Calculated properties

1. substitutional N at a lattice site 2.2 Å below the stepped Ir(211) surface, nitrogen relaxes away from the ideal site: rev-vdW-DF2 (remark: metastable, as the impurity lies over 1 eV lower away from the site) height of N above the clean surface's top atoms -3.19 Å, displacement of N from the lattice site 1.00 Å, distance from N to the nearest Ir 1.98 Å, Bader charge of N -0.68 e, largest displacement of a host atom 0.16 Å
2. nitrogen atom adsorbed on the (100) surface of rhodium, N at 1.7 at./nm², strongest binding site: rev-vdW-DF2 height of N above the clean surface's top atoms 0.77 Å, distance from N to the nearest Rh 2.02 Å, Bader charge of N -0.75 e